Computed values

Compound, Symmetry, Functional, Result
lithium perrhenate, "I4_1/a, tetragonal", r2SCANh, clamped-ion dielectric permittivity ε(∞) 2.95; frequency of the softest optical mode at the Brillouin-zone center 66 cm-1; highest Γ-point phonon frequency including LO–TO splitting 1014 cm-1
V2Mo2O11, P1, r2SCAN+U, clamped-ion dielectric permittivity ε(∞) 4.95; wavenumber of the softest optical phonon 59 cm-1; highest Γ-point phonon frequency including LO–TO splitting 1043 cm-1; highest principal index of refraction 2.38; largest principal component of the Born dynamical charge on molybdenum 9.99 e